DFT results

* orthorhombic La2RhIrSn4 (Amm2): r2SCAN plasma frequency 4.28 eV, rms Fermi velocity 6.39 ×10⁵ m/s, resistivity times mean free path 17.6 ×10⁻¹⁶ Ω m², lowest plasma frequency 2.35 eV, highest plasma frequency 5.25 eV, resistivity times mean free path along best axis 11.6 ×10⁻¹⁶ Ω m²
* BaRhZn2 (R-3m): r2SCAN plasma frequency 4.19 eV, rms Fermi velocity 5.77 ×10⁵ m/s, resistivity times mean free path 17.3 ×10⁻¹⁶ Ω m², lowest plasma frequency 2.11 eV, highest plasma frequency 4.91 eV, resistivity times mean free path along best axis 13.0 ×10⁻¹⁶ Ω m²
* orthorhombic Hf3Zn5 (Cmcm): r2SCAN plasma frequency 3.45 eV, rms Fermi velocity 3.89 ×10⁵ m/s, resistivity times mean free path 17.0 ×10⁻¹⁶ Ω m², lowest plasma frequency 3.32 eV, highest plasma frequency 3.62 eV, resistivity times mean free path along best axis 15.6 ×10⁻¹⁶ Ω m²
* hexagonal Pt6In5B2 (P-62m): r2SCAN plasma frequency 4.28 eV, rms Fermi velocity 7.43 ×10⁵ m/s, resistivity times mean free path 21.6 ×10⁻¹⁶ Ω m², lowest plasma frequency 4.06 eV, highest plasma frequency 4.39 eV, resistivity times mean free path along best axis 20.5 ×10⁻¹⁶ Ω m²
* monoclinic ZrTaC (C2/m): r2SCAN plasma frequency 3.33 eV, rms Fermi velocity 3.32 ×10⁵ m/s, resistivity times mean free path 16.6 ×10⁻¹⁶ Ω m², lowest plasma frequency 2.97 eV, highest plasma frequency 3.66 eV, resistivity times mean free path along best axis 13.8 ×10⁻¹⁶ Ω m²
* orthorhombic LaGaSi (Pmma): r2SCAN plasma frequency 2.97 eV, rms Fermi velocity 5.71 ×10⁵ m/s, resistivity times mean free path 34.1 ×10⁻¹⁶ Ω m², lowest plasma frequency 2.10 eV, highest plasma frequency 3.70 eV, resistivity times mean free path along best axis 23.4 ×10⁻¹⁶ Ω m²
* rhombohedral Sc3NbAl8 (R3m): r2SCAN plasma frequency 2.43 eV, rms Fermi velocity 3.10 ×10⁵ m/s, resistivity times mean free path 27.1 ×10⁻¹⁶ Ω m², lowest plasma frequency 1.88 eV, highest plasma frequency 2.66 eV, resistivity times mean free path along best axis 22.5 ×10⁻¹⁶ Ω m²
* tetragonal CaMg9Rh2 (I41/amd): r2SCAN plasma frequency 3.38 eV, rms Fermi velocity 4.85 ×10⁵ m/s, resistivity times mean free path 22.3 ×10⁻¹⁶ Ω m², lowest plasma frequency 3.19 eV, highest plasma frequency 3.72 eV, resistivity times mean free path along best axis 18.7 ×10⁻¹⁶ Ω m²
* tetragonal La2RuPd (P4/mmm): r2SCAN plasma frequency 3.30 eV, rms Fermi velocity 6.31 ×10⁵ m/s, resistivity times mean free path 29.8 ×10⁻¹⁶ Ω m², lowest plasma frequency 3.21 eV, highest plasma frequency 3.46 eV, resistivity times mean free path along best axis 27.0 ×10⁻¹⁶ Ω m²
* orthorhombic Sr3AgGa (Cmcm): r2SCAN+rVV10 plasma frequency 3.00 eV, rms Fermi velocity 3.95 ×10⁵ m/s, resistivity times mean free path 24.5 ×10⁻¹⁶ Ω m², lowest plasma frequency 2.78 eV, highest plasma frequency 3.20 eV, resistivity times mean free path along best axis 21.4 ×10⁻¹⁶ Ω m²
* monoclinic Ba3PdIn (C2/m): r2SCAN plasma frequency 1.80 eV, rms Fermi velocity 3.06 ×10⁵ m/s, resistivity times mean free path 50.8 ×10⁻¹⁶ Ω m², lowest plasma frequency 1.21 eV, highest plasma frequency 2.52 eV, resistivity times mean free path along best axis 29.8 ×10⁻¹⁶ Ω m²
* Sr2Pd2Cu (C2/c): r2SCAN plasma frequency 3.44 eV, rms Fermi velocity 5.81 ×10⁵ m/s, resistivity times mean free path 25.2 ×10⁻¹⁶ Ω m², lowest plasma frequency 3.14 eV, highest plasma frequency 3.89 eV, resistivity times mean free path along best axis 20.3 ×10⁻¹⁶ Ω m²